Computed values

Compound, System, Method, Remark, C_Q (e²qQ/h) of ⁷¹Ga [MHz]
amorphous Ga2O3, "Ga atom (bonded to 4 O at 1.79 to 1.89 Å) (the lower in coupling of 2 such), defect-free, quenched sample 6", HSE06 on r²SCAN geometries, such values missed their lab check; a learned potential made the glass, -19.7
amorphous Ga-Zn oxide (Ga:Zn = 5:1), "Ga atom (bonded to 5 O; 3.57 Å from the defect) at two interstitial H from a split H2 (charge 0; as one H on metal and a hydroxyl; the metals nearest to either H are Ga at 1.6 Å, Ga at 2.4 Å, Ga at 2.5 Å, Zn at 2.8 Å and Ga at 3.0 Å)", LAK on r²SCAN geometries, "such values missed their lab check; a learned potential made the glass; the sign means little, as η is near 1", 13.8